Relaxed structures from a DFT study of interstitial C at the coincidence interface of C54 TiSi2(001) with N-terminated wurtzite AlN(000-1)

They can include metastable forms and reference structures, such as a clean host or a free molecule. Learned potentials proposed many of the starting structures, and made any amorphous part.

A slab (Al36CN36Si54Ti27, net moment 5 μB), relaxed in r2SCAN with the first 30 atoms held:
154
Lattice="9.5153 0 0 4.7153 8.2648 0 0 0 36.82" pbc="T T F"
N 11.582 5.033 13.535
N 3.676 2.253 13.556
N 5.257 5.02 13.551
N 8.428 5.037 13.63
N 9.986 7.765 13.648
N 6.824 7.767 13.685
N 6.841 2.275 13.767
N 10.032 2.282 13.76
N 13.161 7.754 13.779
Al 3.707 0.455 14.214
Al 2.186 3.245 14.186
Al 5.184 3.232 14.203
Al 3.673 5.826 14.19
Al 6.824 5.908 14.205
Al 10.04 5.924 14.163
Al 0.548 0.425 14.349
Al 6.831 0.414 14.312
Al 8.44 3.239 14.296
Si 3.765 4.089 16.39
Si 3.748 1.201 16.672
Si 6.241 5.48 16.676
Si 10.752 5.456 16.682
Si 6.358 0.007 16.789
Ti 6.246 2.646 16.754
Ti 10.914 2.659 16.809
Si 8.569 3.918 16.786
Ti 8.534 6.824 16.816
Ti 13.298 6.858 16.801
Si 6.066 8.249 16.817
Si 8.641 1.272 16.925
N 3.696 0.432 6.529
N 8.441 3.187 6.5
N 3.669 5.942 6.546
N 0.527 0.437 6.556
N 6.869 0.432 6.555
N 2.096 3.186 6.564
N 5.265 3.187 6.576
N 6.841 5.941 6.558
N 10.013 5.938 6.577
Al 3.643 2.225 6.866
Al 6.912 2.297 6.88
Al 10.008 2.321 6.859
Al 8.395 4.972 6.863
Al 11.655 5.005 6.869
Al 5.235 5.071 6.87
Al 13.173 7.72 6.882
Al 6.878 7.773 6.861
Al 9.947 7.809 6.881
N 6.842 2.248 8.828
N 10.021 2.239 8.833
N 3.698 2.281 8.841
N 5.267 4.997 8.842
N 8.436 5.028 8.835
N 11.573 5.024 8.845
N 6.791 7.783 8.83
N 10.029 7.77 8.83
N 13.169 7.815 8.829
Al 3.69 0.428 9.231
Al 3.666 5.951 9.218
Al 0.517 0.438 9.348
Al 6.874 0.435 9.345
Al 2.085 3.178 9.252
Al 5.274 3.177 9.316
Al 8.442 3.177 9.264
Al 6.841 5.947 9.27
Al 10.006 5.944 9.311
N 3.693 0.417 11.196
N 2.082 3.177 11.205
N 5.286 3.175 11.234
N 3.671 5.964 11.188
N 6.847 5.952 11.211
N 10.001 5.953 11.223
N 0.515 0.435 11.294
N 6.877 0.437 11.289
N 8.438 3.177 11.253
Al 11.599 5.026 11.629
Al 3.679 2.254 11.653
Al 5.259 5.029 11.65
Al 8.423 5.027 11.694
Al 6.833 7.773 11.733
Al 9.986 7.777 11.714
Al 6.856 2.273 11.764
Al 10.032 2.275 11.756
Al 13.173 7.762 11.775
Si 4.94 3.347 18.825
Ti 12.134 4.734 18.783
Ti 5.009 0.601 18.87
Si 2.7 2.002 18.876
Si 7.398 1.99 18.93
Si 9.736 3.335 18.928
Ti 7.374 4.734 18.89
Si 5.035 6.122 18.877
Si 9.792 6.127 18.886
Si 7.312 7.479 18.907
Si 12.083 7.474 18.922
Ti 9.78 0.597 19.029
Ti 2.622 0.615 21.031
Si 5.051 2.013 21.006
Si 2.58 3.356 21.001
Ti 5.005 4.718 21.028
Ti 9.755 4.742 21.036
Si 7.403 6.127 21.033
Si 12.172 6.095 21.009
Si 9.709 7.48 21.017
Ti 7.408 0.591 21.06
Si 9.787 2.024 21.089
Si 7.354 3.341 21.052
Si 4.946 7.433 21.083
Ti 3.817 2.679 23.146
Si 8.527 5.389 23.139
Ti 10.932 6.789 23.144
Si 8.579 8.212 23.118
Si 1.411 1.289 23.184
Si 6.162 1.283 23.16
Ti 8.567 2.66 23.214
Si 10.985 4.048 23.175
Si 6.223 4.068 23.194
Si 3.769 5.409 23.166
Ti 6.187 6.798 23.177
Si 13.35 8.191 23.199
Ti 8.539 6.794 25.198
Si 10.975 8.197 25.241
Si 3.784 1.275 25.251
Ti 6.215 2.658 25.328
Si 3.854 4.085 25.304
Si 8.551 4.086 25.343
Si 6.108 5.387 25.347
Si 10.912 5.403 25.285
Ti 13.324 6.788 25.347
Si 6.195 8.205 25.298
Si 8.589 1.252 25.39
Ti 10.964 2.672 25.369
Si 9.664 6.18 27.304
Si 7.206 7.227 27.28
Ti 4.981 0.628 27.357
Si 12.09 7.45 27.445
Si 7.39 1.931 27.501
Si 2.818 2.086 27.522
Si 4.961 3.436 27.468
Si 9.667 3.434 27.497
Ti 12.109 4.704 27.481
Ti 0.472 0.699 27.567
Ti 7.338 4.663 27.61
Si 4.934 6.131 27.658
C 2.932 0.401 28.346
Si 11.072 3.09 29.393
Si 6.178 2.862 29.5
Si 8.778 7.725 29.485
Ti 6.539 0.277 29.578
Ti 8.702 2.377 29.645
Ti 9.815 5.306 29.574
Si 12.279 6.184 29.564
Si 13.72 8.044 29.702
Si 7.494 4.601 30.273

A slab (Al36CN36Si54Ti27, net moment 5 μB), relaxed in r2SCAN with the first 30 atoms held:
154
Lattice="9.5153 0 0 4.7153 8.2648 0 0 0 36.82" pbc="T T F"
N 11.582 5.033 13.535
N 3.676 2.253 13.556
N 5.257 5.02 13.551
N 8.428 5.037 13.63
N 9.986 7.765 13.648
N 6.824 7.767 13.685
N 6.841 2.275 13.767
N 10.032 2.282 13.76
N 13.161 7.754 13.779
Al 3.707 0.455 14.214
Al 2.186 3.245 14.186
Al 5.184 3.232 14.203
Al 3.673 5.826 14.19
Al 6.824 5.908 14.205
Al 10.04 5.924 14.163
Al 0.548 0.425 14.349
Al 6.831 0.414 14.312
Al 8.44 3.239 14.296
Si 3.765 4.089 16.39
Si 3.748 1.201 16.672
Si 6.241 5.48 16.676
Si 10.752 5.456 16.682
Si 6.358 0.007 16.789
Ti 6.246 2.646 16.754
Ti 10.914 2.659 16.809
Si 8.569 3.918 16.786
Ti 8.534 6.824 16.816
Ti 13.298 6.858 16.801
Si 6.066 8.249 16.817
Si 8.641 1.272 16.925
N 3.696 0.432 6.529
N 8.441 3.187 6.5
N 3.669 5.942 6.546
N 0.526 0.437 6.556
N 6.869 0.432 6.555
N 2.096 3.186 6.564
N 5.265 3.187 6.576
N 6.841 5.941 6.559
N 10.013 5.939 6.578
Al 3.642 2.225 6.866
Al 6.912 2.297 6.88
Al 10.008 2.322 6.859
Al 8.395 4.972 6.864
Al 11.655 5.005 6.869
Al 5.234 5.071 6.87
Al 13.173 7.72 6.882
Al 6.877 7.773 6.862
Al 9.947 7.809 6.882
N 6.842 2.248 8.829
N 10.021 2.239 8.833
N 3.698 2.281 8.842
N 5.267 4.997 8.842
N 8.436 5.028 8.835
N 11.573 5.024 8.845
N 6.79 7.783 8.83
N 10.029 7.77 8.83
N 13.168 7.815 8.829
Al 3.69 0.428 9.231
Al 3.665 5.951 9.218
Al 0.517 0.438 9.348
Al 6.874 0.435 9.345
Al 2.085 3.178 9.252
Al 5.274 3.177 9.317
Al 8.442 3.177 9.264
Al 6.841 5.947 9.271
Al 10.006 5.944 9.311
N 3.693 0.417 11.196
N 2.082 3.177 11.205
N 5.286 3.175 11.234
N 3.671 5.964 11.188
N 6.847 5.952 11.212
N 10.001 5.952 11.223
N 0.515 0.435 11.294
N 6.877 0.437 11.29
N 8.438 3.177 11.253
Al 11.599 5.026 11.629
Al 3.679 2.254 11.653
Al 5.259 5.029 11.65
Al 8.423 5.027 11.694
Al 6.833 7.773 11.733
Al 9.986 7.777 11.714
Al 6.856 2.273 11.764
Al 10.032 2.275 11.756
Al 13.173 7.762 11.775
Si 4.94 3.345 18.817
Ti 12.134 4.734 18.781
Ti 5.007 0.599 18.869
Si 2.697 1.996 18.874
Si 7.398 1.99 18.927
Si 9.737 3.334 18.93
Ti 7.374 4.735 18.893
Si 5.033 6.125 18.873
Si 9.793 6.128 18.887
Si 7.311 7.479 18.911
Si 12.084 7.477 18.918
Ti 9.78 0.598 19.031
Ti 2.627 0.613 21.036
Si 5.051 2.014 20.997
Si 2.585 3.356 20.987
Ti 5.007 4.717 21.011
Ti 9.745 4.749 21.038
Si 7.404 6.129 21.047
Si 12.166 6.095 20.999
Si 9.702 7.48 21.02
Ti 7.404 0.591 21.054
Si 9.789 2.022 21.093
Si 7.348 3.338 21.056
Si 4.957 7.433 21.084
Si 6.16 1.29 23.149
Ti 3.818 2.673 23.13
Si 10.979 4.041 23.135
Si 3.784 5.413 23.137
Ti 10.939 6.8 23.132
Si 8.579 8.186 23.142
Si 1.416 1.272 23.185
Ti 8.567 2.675 23.216
Si 6.227 4.075 23.183
Si 8.522 5.402 23.18
Ti 6.186 6.794 23.197
Si 13.346 8.192 23.178
Si 3.864 4.083 25.242
Si 10.94 5.387 25.216
Si 10.948 8.205 25.248
Si 8.591 1.247 25.348
Si 3.799 1.257 25.252
Ti 6.2 2.658 25.316
Ti 10.953 2.681 25.314
Ti 8.523 6.815 25.298
Ti 13.336 6.794 25.302
Si 6.186 8.219 25.338
Si 8.556 4.083 25.375
Si 6.155 5.396 25.382
Si 9.834 6.102 27.301
Ti 5.006 0.64 27.416
Si 2.747 1.922 27.368
Si 4.949 3.466 27.413
Ti 12.144 4.674 27.388
Si 12.069 7.44 27.356
Si 7.448 1.904 27.48
Si 9.73 3.41 27.484
Si 4.976 6.08 27.542
Si 7.279 7.567 27.486
Ti 9.765 0.629 27.631
Ti 7.397 4.743 27.669
Si 6.06 2.641 29.307
Si 8.774 7.02 29.339
Si 1.684 2.579 29.434
Si 12.777 6.271 29.439
Ti 6.634 0.202 29.545
Ti 10.388 4.993 29.466
C 0.684 1.117 29.748
Ti 8.606 2.531 29.709
Si 7.98 5.008 30.286
Si 13.7 8.261 30.393

A slab (Al36CN36Si54Ti27, net moment 5.9 μB), relaxed in r2SCAN with the first 30 atoms held:
154
Lattice="9.5153 0 0 4.7153 8.2648 0 0 0 36.82" pbc="T T F"
N 11.582 5.033 13.535
N 3.676 2.253 13.556
N 5.257 5.02 13.551
N 8.428 5.037 13.63
N 9.986 7.765 13.648
N 6.824 7.767 13.685
N 6.841 2.275 13.767
N 10.032 2.282 13.76
N 13.161 7.754 13.779
Al 3.707 0.455 14.214
Al 2.186 3.245 14.186
Al 5.184 3.232 14.203
Al 3.673 5.826 14.19
Al 6.824 5.908 14.205
Al 10.04 5.924 14.163
Al 0.548 0.425 14.349
Al 6.831 0.414 14.312
Al 8.44 3.239 14.296
Si 3.765 4.089 16.39
Si 3.748 1.201 16.672
Si 6.241 5.48 16.676
Si 10.752 5.456 16.682
Si 6.358 0.007 16.789
Ti 6.246 2.646 16.754
Ti 10.914 2.659 16.809
Si 8.569 3.918 16.786
Ti 8.534 6.824 16.816
Ti 13.298 6.858 16.801
Si 6.066 8.249 16.817
Si 8.641 1.272 16.925
N 3.696 0.432 6.529
N 8.441 3.187 6.499
N 3.669 5.942 6.546
N 0.527 0.436 6.556
N 6.87 0.432 6.555
N 2.096 3.186 6.564
N 5.265 3.187 6.576
N 6.842 5.941 6.559
N 10.013 5.938 6.577
Al 3.643 2.224 6.866
Al 6.913 2.297 6.88
Al 10.007 2.321 6.859
Al 8.395 4.972 6.863
Al 11.655 5.006 6.869
Al 5.235 5.071 6.87
Al 13.173 7.72 6.882
Al 6.878 7.772 6.861
Al 9.947 7.809 6.881
N 6.842 2.248 8.828
N 10.021 2.239 8.833
N 3.697 2.281 8.841
N 5.267 4.997 8.842
N 8.436 5.028 8.835
N 11.573 5.024 8.845
N 6.79 7.784 8.83
N 10.029 7.77 8.83
N 13.168 7.815 8.829
Al 3.69 0.428 9.231
Al 3.666 5.951 9.218
Al 0.517 0.438 9.348
Al 6.874 0.435 9.345
Al 2.084 3.178 9.254
Al 5.274 3.177 9.316
Al 8.442 3.177 9.264
Al 6.841 5.947 9.27
Al 10.006 5.944 9.311
N 3.693 0.417 11.196
N 2.082 3.177 11.206
N 5.285 3.175 11.234
N 3.671 5.964 11.188
N 6.847 5.952 11.211
N 10.001 5.952 11.223
N 0.515 0.435 11.294
N 6.877 0.437 11.289
N 8.438 3.177 11.253
Al 5.259 5.029 11.65
Al 11.599 5.026 11.629
Al 3.679 2.254 11.653
Al 8.423 5.027 11.694
Al 6.833 7.773 11.733
Al 9.986 7.777 11.714
Al 6.856 2.273 11.765
Al 10.032 2.274 11.757
Al 13.173 7.762 11.775
Si 4.94 3.348 18.825
Ti 12.135 4.737 18.781
Ti 5.007 0.602 18.871
Si 2.699 1.999 18.871
Si 7.397 1.99 18.93
Si 9.74 3.337 18.926
Ti 7.375 4.737 18.892
Si 5.035 6.125 18.88
Si 9.794 6.132 18.886
Si 7.31 7.476 18.909
Si 12.083 7.476 18.925
Ti 9.781 0.596 19.029
Ti 2.633 0.613 21.028
Si 5.059 2.016 21.005
Si 2.588 3.359 20.981
Ti 5.008 4.721 21.03
Ti 9.746 4.75 21.032
Si 7.412 6.13 21.044
Si 12.172 6.096 21.014
Si 9.708 7.48 21.024
Ti 7.404 0.594 21.062
Si 9.788 2.021 21.08
Si 7.345 3.341 21.057
Si 4.953 7.436 21.086
Ti 3.819 2.684 23.128
Si 10.991 4.057 23.118
Si 8.582 8.197 23.139
Si 1.418 1.269 23.156
Si 6.16 1.298 23.179
Ti 8.577 2.684 23.199
Si 6.238 4.076 23.211
Si 3.781 5.407 23.175
Si 8.537 5.398 23.179
Ti 6.193 6.785 23.188
Ti 10.942 6.817 23.151
Si 13.34 8.198 23.192
Si 3.834 1.287 25.243
Si 10.973 5.382 25.223
Si 8.529 1.284 25.328
Ti 10.932 2.679 25.25
Si 3.916 4.062 25.306
Ti 8.533 6.816 25.281
Ti 13.326 6.806 25.331
Si 6.163 8.188 25.276
Si 10.926 8.206 25.301
Ti 6.189 2.676 25.384
Si 8.591 4.081 25.377
Si 6.159 5.41 25.403
Si 2.542 1.701 27.23
Si 9.824 6.092 27.272
Ti 2.695 4.643 27.43
Si 12.095 7.433 27.423
Ti 9.768 0.639 27.457
Ti 4.963 0.711 27.486
Si 7.446 1.968 27.537
Si 9.852 3.365 27.466
Si 7.238 7.472 27.472
Si 5.105 3.49 27.623
Si 4.969 6.164 27.605
Ti 7.458 4.756 27.669
C 3.609 2.659 28.389
Si 8.569 6.829 29.338
Ti 6.849 0.375 29.523
Si 2.14 2.922 29.462
Ti 10.367 5.068 29.462
Si 6.564 3.001 29.617
Si 12.638 6.222 29.573
Ti 9.062 2.366 29.658
Si 14.04 8.055 29.861
Si 8.031 4.694 30.396

A slab (Al36CN36Si54Ti27, net moment 5 μB), relaxed in r2SCAN with the first 30 atoms held:
154
Lattice="9.5153 0 0 4.7153 8.2648 0 0 0 36.82" pbc="T T F"
N 11.582 5.033 13.535
N 3.676 2.253 13.556
N 5.257 5.02 13.551
N 8.428 5.037 13.63
N 9.986 7.765 13.648
N 6.824 7.767 13.685
N 6.841 2.275 13.767
N 10.032 2.282 13.76
N 13.161 7.754 13.779
Al 3.707 0.455 14.214
Al 2.186 3.245 14.186
Al 5.184 3.232 14.203
Al 3.673 5.826 14.19
Al 6.824 5.908 14.205
Al 10.04 5.924 14.163
Al 0.548 0.425 14.349
Al 6.831 0.414 14.312
Al 8.44 3.239 14.296
Si 3.765 4.089 16.39
Si 3.748 1.201 16.672
Si 6.241 5.48 16.676
Si 10.752 5.456 16.682
Si 6.358 0.007 16.789
Ti 6.246 2.646 16.754
Ti 10.914 2.659 16.809
Si 8.569 3.918 16.786
Ti 8.534 6.824 16.816
Ti 13.298 6.858 16.801
Si 6.066 8.249 16.817
Si 8.641 1.272 16.925
N 3.696 0.432 6.529
N 8.441 3.187 6.5
N 3.669 5.942 6.547
N 0.526 0.437 6.556
N 6.869 0.432 6.555
N 2.096 3.186 6.564
N 5.265 3.187 6.576
N 6.841 5.941 6.558
N 10.013 5.938 6.578
Al 3.643 2.225 6.866
Al 6.912 2.297 6.88
Al 10.008 2.321 6.86
Al 8.394 4.972 6.863
Al 11.654 5.006 6.869
Al 5.235 5.071 6.87
Al 13.174 7.72 6.882
Al 6.877 7.772 6.861
Al 9.947 7.809 6.882
N 6.842 2.248 8.829
N 10.021 2.239 8.833
N 3.697 2.281 8.841
N 5.267 4.997 8.842
N 8.436 5.027 8.835
N 11.573 5.024 8.845
N 6.791 7.783 8.83
N 10.029 7.77 8.83
N 13.168 7.815 8.829
Al 3.69 0.428 9.231
Al 3.666 5.951 9.218
Al 0.517 0.438 9.348
Al 6.874 0.435 9.345
Al 2.085 3.178 9.253
Al 5.274 3.177 9.316
Al 8.442 3.177 9.264
Al 6.841 5.947 9.27
Al 10.006 5.943 9.31
N 3.693 0.417 11.196
N 2.082 3.177 11.206
N 5.285 3.175 11.234
N 3.671 5.964 11.188
N 6.847 5.952 11.211
N 10.001 5.952 11.223
N 0.515 0.435 11.294
N 6.877 0.437 11.29
N 8.438 3.177 11.253
Al 5.259 5.029 11.65
Al 11.599 5.026 11.629
Al 3.679 2.254 11.653
Al 8.423 5.027 11.694
Al 6.833 7.773 11.733
Al 9.986 7.777 11.714
Al 6.856 2.273 11.764
Al 10.032 2.274 11.756
Al 13.174 7.762 11.775
Si 4.941 3.345 18.824
Ti 12.134 4.732 18.786
Ti 5.008 0.599 18.878
Si 2.697 2.001 18.879
Si 7.398 1.989 18.925
Si 9.736 3.335 18.928
Ti 7.373 4.736 18.888
Si 5.034 6.123 18.873
Si 9.792 6.128 18.89
Si 7.311 7.48 18.908
Si 12.083 7.471 18.922
Ti 9.78 0.597 19.024
Ti 2.63 0.61 21.036
Si 5.046 2.016 21.014
Si 7.347 3.343 21.041
Si 2.583 3.355 21.006
Ti 5.002 4.721 21.018
Ti 9.752 4.743 21.041
Si 7.399 6.127 21.035
Si 12.17 6.093 21.015
Si 9.707 7.478 21.035
Ti 7.4 0.594 21.052
Si 9.796 2.014 21.081
Si 4.951 7.434 21.073
Si 1.42 1.273 23.18
Si 6.167 1.276 23.164
Ti 3.818 2.676 23.166
Ti 8.568 2.676 23.179
Si 6.218 4.062 23.171
Si 10.979 4.058 23.173
Si 3.775 5.394 23.164
Si 8.531 5.42 23.153
Ti 6.178 6.796 23.178
Ti 10.94 6.791 23.162
Si 8.576 8.199 23.155
Si 13.34 8.193 23.168
Si 3.79 1.247 25.288
Si 8.556 1.279 25.288
Ti 6.163 2.658 25.311
Ti 10.971 2.661 25.312
Si 8.549 4.103 25.273
Si 6.154 5.403 25.308
Si 10.917 5.386 25.314
Ti 8.547 6.809 25.279
Ti 13.321 6.798 25.288
Si 6.202 8.203 25.316
Si 10.955 8.186 25.282
Si 3.851 4.053 25.352
Ti 5.086 0.593 27.425
Ti 9.727 0.629 27.433
Si 7.396 1.999 27.435
Si 9.622 3.361 27.368
Si 5.008 6.139 27.403
Si 9.746 6.131 27.415
Si 12.098 7.397 27.426
Si 2.721 1.882 27.535
Si 4.936 3.295 27.548
Ti 12.09 4.639 27.51
Ti 7.366 4.776 27.5
Si 7.381 7.619 27.462
Si 10.685 2.491 29.277
Ti 7.454 0.547 29.463
Ti 9.493 4.731 29.519
Ti 5.156 4.858 29.539
Si 12.165 6.158 29.549
Si 9.859 7.342 29.529
Si 4.923 7.398 29.476
Si 6.826 2.998 29.622
C 7.364 4.75 29.741
Si 7.369 6.576 29.653

A slab (Al36N36Si54Ti27, net moment 4.1 μB), relaxed in r2SCAN with the first 30 atoms held:
153
Lattice="9.5153 0 0 4.7153 8.2648 0 0 0 36.82" pbc="T T F"
N 11.582 5.033 13.535
N 3.676 2.253 13.556
N 5.257 5.02 13.551
N 8.428 5.037 13.63
N 9.986 7.765 13.648
N 6.824 7.767 13.685
N 6.841 2.275 13.767
N 10.032 2.282 13.76
N 13.161 7.754 13.779
Al 3.707 0.455 14.214
Al 2.186 3.245 14.186
Al 5.184 3.232 14.203
Al 3.673 5.826 14.19
Al 6.824 5.908 14.205
Al 10.04 5.924 14.163
Al 0.548 0.425 14.349
Al 6.831 0.414 14.312
Al 8.44 3.239 14.296
Si 3.765 4.089 16.39
Si 3.748 1.201 16.672
Si 6.241 5.48 16.676
Si 10.752 5.456 16.682
Si 6.358 0.007 16.789
Ti 6.246 2.646 16.754
Ti 10.914 2.659 16.809
Si 8.569 3.918 16.786
Ti 8.534 6.824 16.816
Ti 13.298 6.858 16.801
Si 6.066 8.249 16.817
Si 8.641 1.272 16.925
N 3.696 0.432 6.53
N 8.441 3.187 6.501
N 3.669 5.942 6.547
N 0.526 0.437 6.556
N 6.869 0.432 6.555
N 2.096 3.186 6.564
N 5.265 3.187 6.576
N 6.841 5.941 6.559
N 10.014 5.938 6.578
Al 3.642 2.225 6.866
Al 6.912 2.297 6.881
Al 10.008 2.322 6.859
Al 8.395 4.972 6.864
Al 11.655 5.005 6.869
Al 5.234 5.071 6.871
Al 13.173 7.72 6.882
Al 6.877 7.773 6.862
Al 9.947 7.809 6.882
N 6.842 2.248 8.829
N 10.021 2.239 8.833
N 3.698 2.281 8.842
N 5.267 4.997 8.842
N 8.436 5.028 8.836
N 11.573 5.024 8.845
N 6.79 7.783 8.831
N 10.029 7.77 8.83
N 13.168 7.815 8.829
Al 3.69 0.428 9.231
Al 3.665 5.951 9.218
Al 0.517 0.438 9.348
Al 6.874 0.435 9.345
Al 2.085 3.178 9.252
Al 5.274 3.177 9.317
Al 8.442 3.177 9.264
Al 6.841 5.947 9.271
Al 10.006 5.944 9.311
N 3.693 0.417 11.196
N 2.082 3.177 11.206
N 5.285 3.175 11.235
N 3.671 5.964 11.188
N 6.847 5.952 11.211
N 10.001 5.953 11.223
N 0.515 0.435 11.294
N 6.877 0.437 11.29
N 8.438 3.177 11.253
Al 11.599 5.026 11.629
Al 3.679 2.254 11.653
Al 5.259 5.029 11.65
Al 8.423 5.027 11.694
Al 6.833 7.773 11.733
Al 9.986 7.777 11.714
Al 6.856 2.273 11.764
Al 10.032 2.275 11.756
Al 13.173 7.762 11.775
Si 4.941 3.347 18.818
Ti 12.134 4.734 18.781
Ti 5.009 0.6 18.87
Si 2.697 1.998 18.875
Si 7.398 1.993 18.926
Si 9.738 3.335 18.93
Ti 7.375 4.737 18.893
Si 5.033 6.125 18.875
Si 9.794 6.128 18.886
Si 7.313 7.481 18.91
Si 12.084 7.475 18.918
Ti 9.78 0.599 19.032
Ti 2.627 0.615 21.037
Ti 7.408 0.592 21.049
Si 5.052 2.014 20.998
Si 2.581 3.357 20.992
Ti 5.007 4.718 21.015
Ti 9.746 4.749 21.037
Si 7.402 6.129 21.048
Si 12.169 6.097 21.001
Si 9.706 7.481 21.02
Si 9.79 2.021 21.094
Si 7.348 3.341 21.055
Si 4.959 7.432 21.083
Si 6.166 1.285 23.143
Ti 3.819 2.676 23.127
Si 3.775 5.408 23.141
Ti 10.936 6.797 23.138
Si 8.581 8.192 23.137
Si 1.419 1.277 23.196
Ti 8.57 2.679 23.212
Si 6.221 4.076 23.188
Si 10.982 4.054 23.15
Si 8.525 5.405 23.172
Ti 6.184 6.794 23.201
Si 13.342 8.188 23.174
Si 3.803 1.267 25.238
Si 10.902 5.405 25.249
Si 10.956 8.194 25.238
Si 8.61 1.255 25.33
Ti 6.202 2.655 25.305
Ti 10.952 2.692 25.317
Si 3.856 4.082 25.255
Ti 8.526 6.813 25.283
Ti 13.336 6.79 25.29
Si 6.189 8.199 25.349
Si 8.537 4.087 25.366
Si 6.157 5.408 25.404
Si 12.091 7.436 27.34
Ti 5.073 0.695 27.402
Si 7.47 1.906 27.447
Si 2.771 1.978 27.396
Si 4.932 3.392 27.418
Ti 12.08 4.656 27.421
Si 9.718 6.145 27.365
Si 7.514 7.77 27.447
Si 9.675 3.423 27.493
Si 4.828 5.907 27.506
Ti 9.83 0.648 27.567
Ti 7.331 4.695 27.65
Si 6.256 6.803 29.182
Si 1.598 2.678 29.306
Si 6.202 2.715 29.333
Si 12.516 6.179 29.444
Si 9.15 7.368 29.401
Ti 6.863 0.266 29.504
Ti 10.176 5.027 29.54
Ti 8.683 2.422 29.646
Si 14.038 8.093 30.09

A slab (Al36N36Si54Ti27, net moment 5 μB), relaxed in r2SCAN with the first 30 atoms held:
153
Lattice="9.5153 0 0 4.7153 8.2648 0 0 0 36.82" pbc="T T F"
N 11.582 5.033 13.535
N 3.676 2.253 13.556
N 5.257 5.02 13.551
N 8.428 5.037 13.63
N 9.986 7.765 13.648
N 6.824 7.767 13.685
N 6.841 2.275 13.767
N 10.032 2.282 13.76
N 13.161 7.754 13.779
Al 3.707 0.455 14.214
Al 2.186 3.245 14.186
Al 5.184 3.232 14.203
Al 3.673 5.826 14.19
Al 6.824 5.908 14.205
Al 10.04 5.924 14.163
Al 0.548 0.425 14.349
Al 6.831 0.414 14.312
Al 8.44 3.239 14.296
Si 3.765 4.089 16.39
Si 3.748 1.201 16.672
Si 6.241 5.48 16.676
Si 10.752 5.456 16.682
Si 6.358 0.007 16.789
Ti 6.246 2.646 16.754
Ti 10.914 2.659 16.809
Si 8.569 3.918 16.786
Ti 8.534 6.824 16.816
Ti 13.298 6.858 16.801
Si 6.066 8.249 16.817
Si 8.641 1.272 16.925
N 3.696 0.432 6.529
N 8.441 3.187 6.5
N 3.669 5.942 6.546
N 0.526 0.437 6.556
N 6.869 0.432 6.555
N 2.096 3.186 6.564
N 5.265 3.187 6.576
N 6.841 5.941 6.558
N 10.013 5.938 6.577
Al 3.643 2.225 6.866
Al 6.912 2.297 6.88
Al 10.008 2.321 6.859
Al 8.394 4.972 6.863
Al 11.655 5.005 6.869
Al 5.235 5.071 6.87
Al 13.173 7.72 6.882
Al 6.877 7.773 6.861
Al 9.947 7.809 6.881
N 6.842 2.248 8.828
N 10.021 2.239 8.833
N 3.698 2.281 8.841
N 5.267 4.997 8.842
N 8.436 5.027 8.835
N 11.573 5.024 8.845
N 6.791 7.783 8.83
N 10.029 7.77 8.83
N 13.168 7.815 8.829
Al 3.69 0.428 9.231
Al 3.666 5.951 9.218
Al 0.517 0.437 9.348
Al 6.874 0.435 9.345
Al 2.085 3.178 9.253
Al 5.274 3.177 9.316
Al 8.442 3.177 9.264
Al 6.841 5.947 9.27
Al 10.006 5.944 9.311
N 3.693 0.417 11.196
N 2.082 3.177 11.206
N 5.285 3.175 11.234
N 3.671 5.964 11.188
N 6.847 5.952 11.211
N 10.001 5.952 11.223
N 0.515 0.435 11.294
N 6.877 0.437 11.289
N 8.438 3.177 11.253
Al 11.599 5.026 11.629
Al 3.679 2.254 11.653
Al 5.259 5.029 11.65
Al 8.423 5.027 11.694
Al 6.833 7.773 11.733
Al 9.986 7.777 11.714
Al 6.856 2.273 11.764
Al 10.032 2.275 11.756
Al 13.173 7.762 11.775
Si 4.939 3.345 18.823
Ti 12.134 4.732 18.785
Ti 5.009 0.6 18.879
Si 2.698 2.001 18.88
Si 7.399 1.991 18.923
Si 9.737 3.336 18.929
Ti 7.374 4.739 18.889
Si 5.034 6.121 18.872
Si 9.795 6.129 18.892
Si 7.311 7.481 18.907
Si 12.085 7.473 18.921
Ti 9.78 0.597 19.023
Ti 2.633 0.608 21.04
Ti 7.399 0.596 21.05
Si 5.047 2.016 21.018
Si 7.344 3.347 21.036
Si 2.581 3.358 21.009
Ti 4.998 4.721 21.018
Ti 9.749 4.744 21.044
Si 7.402 6.128 21.039
Si 12.163 6.096 21.013
Si 9.707 7.481 21.037
Si 9.797 2.01 21.079
Si 4.957 7.432 21.067
Si 1.426 1.278 23.18
Si 6.172 1.272 23.168
Ti 3.814 2.68 23.168
Ti 8.572 2.684 23.162
Si 6.211 4.06 23.165
Si 10.98 4.069 23.176
Si 3.769 5.408 23.158
Si 8.528 5.422 23.161
Ti 6.18 6.796 23.178
Ti 10.937 6.792 23.167
Si 8.581 8.199 23.163
Si 13.339 8.178 23.151
Si 8.591 1.258 25.235
Si 3.799 1.258 25.3
Ti 6.16 2.663 25.299
Ti 10.957 2.669 25.317
Si 3.803 4.088 25.317
Si 8.559 4.088 25.276
Si 6.165 5.403 25.309
Ti 8.555 6.811 25.295
Ti 13.308 6.807 25.293
Si 6.218 8.193 25.307
Si 10.96 8.184 25.303
Si 10.893 5.404 25.358
Si 7.498 1.951 27.29
Ti 9.802 0.638 27.396
Si 9.635 3.452 27.413
Si 5.01 6.103 27.363
Si 9.758 6.188 27.448
Ti 5.086 0.623 27.451
Si 2.708 1.882 27.516
Si 4.8 3.297 27.467
Ti 7.316 4.654 27.493
Ti 12.116 4.706 27.54
Si 12.113 7.476 27.503
Si 7.373 7.574 27.497
Si 6.07 2.469 29.332
Si 10.666 2.468 29.281
Ti 7.987 0.812 29.446
Si 5.122 7.317 29.425
Ti 5.09 4.835 29.509
Ti 9.836 4.887 29.576
Si 7.471 6.327 29.562
Si 12.253 6.394 29.656
Si 7.521 4.088 30.255
